Simulation summary

Calculations on TiH3 (titanium trihydride) (Fm-3m) with DFT (PBE) yield a density of 3.76 g/cm³, a cohesive energy of 3.18 eV/atom and a states at Fermi level of 0.47 per eV per atom. With DFT (r2SCAN), we obtain for LiCaBi (Pnma) a density of 5.44 g/cm³ and a cohesive energy of 2.95 eV/atom. With r2SCAN+rVV10, we obtain for Li2CdCl4 (Cm) a density of 2.93 g/cm³ and a cohesive energy of 3.20 eV/atom. Calculations on AgTaF6 (silver hexafluorotantalate) (Fm-3m) with DFT (PBE) yield a density of 3.84 g/cm³, an energy above competing phases of -90 meV/atom and a cohesive energy of 4.95 eV/atom. Calculations on ordered W0.5Mo0.5O3 (P3) with DFT (r2SCAN) yield a density of 5.22 g/cm³, an energy above competing phases of 11 meV/atom and a cohesive energy of 6.01 eV/atom. With DFT (r2SCAN), we obtain for SrAlSbTe4 (P2/c) a density of 4.86 g/cm³, an energy above competing phases of 67 meV/atom and a cohesive energy of 3.21 eV/atom. With r2SCAN+rVV10, we obtain for Cs2LiPtCl6 (P4/mmm) a density of 4.34 g/cm³, an energy above competing phases of 45 meV/atom and a cohesive energy of 3.41 eV/atom. With DFT (r2SCAN), we obtain for neighborite (sodium magnesium trifluoride) a density of 3.12 g/cm³, an energy above competing phases of -31 meV/atom and a cohesive energy of 4.60 eV/atom. As measured, it has a density of 3.058 g/cm³ (orthorhombic perovskite, 298 K). With r2SCAN+U, we obtain for BaNiF4 (barium nickel tetrafluoride) (C2/c) a density of 5.22 g/cm³ and an energy above competing phases of 86 meV/atom. Calculations on Lu2InAl2 (P4/mbm) with DFT (r2SCAN) yield a density of 7.78 g/cm³, an energy above competing phases of 45 meV/atom, a cohesive energy of 4.13 eV/atom and a states at Fermi level of 0.51 per eV per atom. With DFT (r2SCAN), we obtain for TiMoB2 (Pmc21) a density of 6.68 g/cm³, an energy above competing phases of 7 meV/atom, a cohesive energy of 6.53 eV/atom and a states at Fermi level of 0.16 per eV per atom. With DFT (PBE), we obtain for CsCl-type ScIr a density of 11.70 g/cm³, an energy above competing phases of -223 meV/atom, a cohesive energy of 6.75 eV/atom and a states at Fermi level of 0.23 per eV per atom. Calculations on T-phase BFO with r2SCAN+rVV10 yield a density of 8.01 g/cm³, an energy above competing phases of 16 meV/atom and a cohesive energy of 4.73 eV/atom. As measured, BiFeO3 (R3c) has a density of 8.37 g/cm³. With DFT (PBE), we obtain for Sc2W7In (P4/nmm) a density of 13.79 g/cm³, an energy above competing phases of 46 meV/atom, a cohesive energy of 7.00 eV/atom and a states at Fermi level of 0.47 per eV per atom. Calculations on C15 ScFe2 with DFT (r2SCAN) yield a density of 5.96 g/cm³, an energy above competing phases of -76 meV/atom, a cohesive energy of 4.62 eV/atom and a states at Fermi level of 0.63 per eV per atom. With r2SCAN+D4, we obtain for Bi2O2Se (bismuth oxyselenide) (P-3) a density of 8.59 g/cm³ and an energy above competing phases of 52 meV/atom.